PBE gives Y<sub>12</sub>Co<sub>6</sub>In (Im-3, cubic) an energy of formation of -0.3 eV per atom.